Computed values

PBEsol ΔSCF on r²SCAN+rVV10 geometries run on hydroxylated hexagonal La2O3(0001) surface at a coverage of 10.0 OH nm⁻², Ta atom (in C6H18N3Ta; bonded to 3 N, and to 3 O of the surface) of the adsorbed product of the step O-H* + O-Ta(NMe2)4* → (O)2Ta(NMe2)3* + HNMe2 (earlier: Ta(NMe2)5 binds at O-H and loses NMe2 as HNMe2), adsorbed at an areal density of 0.83/nm² (remark: not checked against measurements; one of several forms of this termination; the surface is metastable, as it has a lower form; the product may have lower forms; a little less sure, as it converged slowly; less sure for a transition metal in a compound) finished: core-level shift ΔE_B of Ta 4f7/2 referenced to Ta bonded to 5 N in isolated PDMAT molecules = -1.25 eV
PBEsol ΔSCF on r²SCAN+rVV10 geometries run on uncovered, distorted (100) face of TaN in its cubic phase, surface Ta atom (bonded to 5 N, and to 2 C of the adsorbate; 0.1 Å below the adsorbate-free surface's top heavy atom; one of 2 alike) beside intact adsorbed dicobalt hexacarbonyl tert-butylacetylene, adsorbed at an areal density of 0.65/nm² (remark: its lab check passed, but had no case like this; the thin slab distorts; the surface is metastable, as it has a lower form; a lower magnetic state wasn't used; partly dissociated, with a bond stretched by over 18%; the slab is probably too thin, so it may be 0.4 eV off) finished: Ta 4f7/2 chemical shift referenced to the substrate's own Ta 4f7/2 line = -0.16 eV